DFT results

compound; symmetry; system; theory; remark; result
Pt3NiAl5; P3m1, trigonal; -; DFT-PBEsol; -; density of states within about 0.4 eV of the Fermi level 0.532 states/eV per atom
Sr2NiH5; I4mm, tetragonal; neutral Sr self-interstitial, 32 atoms per supercell; AM05; -; "density of states within about 0.4 eV of the Fermi level 0.229 states/eV per atom; spin polarisation near the Fermi level -4.55 %; largest spin moment on one atom 0.238 μB"
Fe10GaAl5; C2; neutral Fe vacancy (11-fold site), 32-atom cell; BEEF-vdW; doubtful: the cells may differ in a second way, such as a distortion that only some of them made, so their differences needn't come from the stated change; "density of states within about 0.4 eV of the Fermi level 0.704 states/eV per atom; spin polarisation near the Fermi level -43.07 %; net spin moment of the cell 41.35 μB; largest spin moment on one atom 2.407 μB"
MgMoF6; R-3, rhombohedral; neutral Mg-on-Mo antisite defect, 32 atoms per supercell; hybrid DFT (HSE06); doubtful: the run may have ended in a false, metastable or unconverged electronic or spin state; "density of states within about 0.4 eV of the Fermi level 0.127 states/eV per atom; spin polarisation near the Fermi level 100 %; largest spin moment on one atom 0.839 μB"
LaGa6; P4/nbm, tetragonal; -; hybrid DFT (HSE06); -; density of states within about 0.4 eV of the Fermi level 0.185 states/eV per atom
Y8C3NSe4; R-3m, rhombohedral; Zr incorporated on the Y sublattice (next to 2 C and 1 N), Zr doping level: 12.5%; DFT-PBEsol; -; density of states within about 0.4 eV of the Fermi level 0.250 states/eV per atom
CaCr2B6; Immm, orthorhombic; neutral interstitial N atom, 27 atoms per supercell; v2-sregTM; -; density of states within about 0.4 eV of the Fermi level 0.428 states/eV per atom
Sr3Fe2SnO9; P-3, trigonal; neutral vacancy on the Sr sublattice (site 1 of 2), 45 atoms per supercell; DFT (r2SCAN); -; "density of states within about 0.4 eV of the Fermi level 0.200 states/eV per atom; spin polarisation near the Fermi level 31.30 %; net spin moment of the cell 22.02 μB; largest spin moment on one atom 3.140 μB"
NbWSi3C5; P3m1, trigonal; -; DFT-PBEsol; -; density of states within about 0.4 eV of the Fermi level 0.303 states/eV per atom
Zr4SnC2Se; P-6m2, hexagonal; -; BEEF-vdW; doubtful; density of states within about 0.4 eV of the Fermi level 0.305 states/eV per atom
SrPt3P; C2/m; Pd substituting for Pt (12-fold site), 1 in 18; DFT (r2SCAN); -; density of states within about 0.4 eV of the Fermi level 0.363 states/eV per atom
Ba2Ag3GaAl4; P-4m2, tetragonal; -; DFT (r2SCAN); -; density of states within about 0.4 eV of the Fermi level 0.531 states/eV per atom
V5Cr; Cmmm; neutral V-on-Cr antisite, 24-atom cell; mBEEF; -; density of states within about 0.4 eV of the Fermi level 1.411 states/eV per atom
TiCuAu8; C2/m, monoclinic; -; DFT (r2SCAN); -; "density of states within about 0.4 eV of the Fermi level 0.423 states/eV per atom; energy of mixing from TiAu9 and TiCu9 in the C2/m structure -24.26 meV/atom"
Zr8Ge2C3N3; P-3m1, trigonal; neutral vacancy on the Ge sublattice, 48 atoms per supercell; hybrid DFT (HSE06); -; density of states within about 0.4 eV of the Fermi level 0.270 states/eV per atom
TiPd6In; P4/mmm, tetragonal; neutral vacancy on the Pd sublattice (next to 2 In, 8 Pd and 2 Ti), 32 atoms per supercell; DFT (r2SCAN); -; density of states within about 0.4 eV of the Fermi level 0.409 states/eV per atom